Computed values

* In2GaAs3(100) surface [Cmc2_1, no. 36], 12.3 Å thick layer: HSE06 mean distance to the nearest neighbour 2.528 Å, distance between the film's outermost nuclei 11.67 Å, shortest distance between two atoms 2.387 Å
* BaAu2GaAl [I-4m2], (100) surface, 4.5 Å film: r²SCAN mean distance to the nearest neighbour 2.713 Å, distance between the film's outermost nuclei 2.655 Å, shortest distance between two atoms 2.532 Å
* LiBC(11-20) surface [P6_3/mmc, no. 194], 5.5 Å thick layer: r²SCAN mean distance to the nearest neighbour 1.701 Å, distance between the film's outermost nuclei 4.903 Å, shortest distance between two atoms 1.399 Å
* V2FePt6(10-10) surface [P-62m, no. 189], 6.4 Å thick layer: r²SCAN (remark: not the ground state) mean distance to the nearest neighbour 2.597 Å, distance between the film's outermost nuclei 4.700 Å, shortest distance between two atoms 2.532 Å
* Mn4Al3, slab cut parallel to the (001) plane, roughly 10 Å in thickness, a {100} face of the cubic parent, outermost aluminum substituted with cadmium: PBEsol mean distance to the nearest neighbour 2.484 Å, height between the outermost atoms 9.398 Å, distance from a replaced site to the nearest atom of the rest of the film 2.786 Å
* TiVSn [I4/mmm], (001) surface, 21.4 Å film: r²SCAN mean distance to the nearest neighbour 2.729 Å, distance between the film's outermost nuclei 18.63 Å, shortest distance between two atoms 2.720 Å
* ordered Hf0.75Zr0.25Se1.5Te0.5 [Cm, no. 8], isolated sheet, number of layers: 2: r²SCAN+D3(BJ) mean distance to the nearest neighbour 2.697 Å, height between the outermost atoms 9.860 Å, mean spacing of the layers 6.417 Å
* SrAg2SbAs [P4/nmm], (100) surface, 11.5 Å film: r²SCAN mean distance to the nearest neighbour 2.833 Å, distance between the film's outermost nuclei 9.803 Å, shortest distance between two atoms 2.614 Å
* Zr2PtGe2(100) surface [C2/m, no. 12], 8.9 Å thick layer: r²SCAN mean distance to the nearest neighbour 2.641 Å, distance between the film's outermost nuclei 7.984 Å, shortest distance between two atoms 2.491 Å
* TaPd(110) surface [P4/nmm, no. 129], 4.6 Å thick layer: r²SCAN mean distance to the nearest neighbour 2.556 Å, distance between the film's outermost nuclei 2.338 Å, shortest distance between two atoms 2.556 Å
* Ru2NiCu5(11-20) surface [P3m1, no. 156], 5.1 Å thick layer: PBEsol mean distance to the nearest neighbour 2.433 Å, distance between the film's outermost nuclei 3.633 Å, shortest distance between two atoms 2.403 Å
* Ir3Cu4Al3 [P2/m], (100) surface, 16.9 Å film: r²SCAN mean distance to the nearest neighbour 2.487 Å, distance between the film's outermost nuclei 15.12 Å, shortest distance between two atoms 2.420 Å
* Pd2AuSn4 [R-3m], (0001) surface, 9.2 Å film: r²SCAN mean distance to the nearest neighbour 2.733 Å, distance between the film's outermost nuclei 7.345 Å, shortest distance between two atoms 2.680 Å
* ordered Sn0.25Ge0.75(11-20) surface [R-3, no. 148], 15.5 Å thick layer: r²SCAN mean distance to the nearest neighbour 2.549 Å, distance between the film's outermost nuclei 15.17 Å, shortest distance between two atoms 2.452 Å
* Li2SrGeS4(100) surface [I-42m, no. 121], 13.0 Å thick layer: PBEsol mean distance to the nearest neighbour 2.364 Å, distance between the film's outermost nuclei 12.56 Å, shortest distance between two atoms 2.189 Å
* Cu3GeO4(110) surface [Pmn2_1, no. 31], 8.3 Å thick layer: r²SCAN mean distance to the nearest neighbour 1.791 Å, distance between the film's outermost nuclei 7.454 Å, shortest distance between two atoms 1.718 Å
* Ga2PSb [I-42d], (110) surface, 16.3 Å film: HSE06 mean distance to the nearest neighbour 2.432 Å, distance between the film's outermost nuclei 15.01 Å, shortest distance between two atoms 2.313 Å
* Sc2CoSi2(100) surface [P4/mbm, no. 127], 6.1 Å thick layer: r²SCAN mean distance to the nearest neighbour 2.402 Å, distance between the film's outermost nuclei 4.886 Å, shortest distance between two atoms 2.189 Å
* FeRh4Si2 [R-3m], (10-11) surface, 3.5 Å film: PBEsol mean distance to the nearest neighbour 2.356 Å, distance between the film's outermost nuclei 2.689 Å, shortest distance between two atoms 2.332 Å
* Mn3B2(101) surface [P4/mbm, no. 127], 7.7 Å thick layer: PBEsol mean distance to the nearest neighbour 1.977 Å, distance between the film's outermost nuclei 7.007 Å, shortest distance between two atoms 1.780 Å
* Ti3Co2Cu [P-3m1], (10-10) surface, 3.6 Å film: PBEsol mean distance to the nearest neighbour 2.246 Å, distance between the film's outermost nuclei 2.399 Å, shortest distance between two atoms 2.098 Å
* IrRhPd [P-3m1], (10-10) surface, 9.4 Å film: r²SCAN mean distance to the nearest neighbour 2.644 Å, distance between the film's outermost nuclei 8.601 Å, shortest distance between two atoms 2.590 Å
* In4GaP4As [Imm2], (100) surface, 8.2 Å film: HSE06 mean distance to the nearest neighbour 2.488 Å, distance between the film's outermost nuclei 6.977 Å, shortest distance between two atoms 2.342 Å
* ScRuNiSi2 [I-4m2], (100) surface, 11.5 Å film: r²SCAN mean distance to the nearest neighbour 2.406 Å, distance between the film's outermost nuclei 9.887 Å, shortest distance between two atoms 2.238 Å